DFT results

Within rev-vdW-DF2, the elementary step CH3C* → CH3* + C* on Mo5Si3(110) with Si termination (remark: not checked against measurements) is found to have a reaction energy E_rxn, non-interacting separate adsorbates of 0.86 eV.
the elementary step CH3OH* + * → CH3O* + H* on Rh(211) was studied in RPBE//rev-vdW-DF2 (remark: not checked against measurements), where its reaction energy E_rxn, non-interacting separate adsorbates equals -0.41 eV.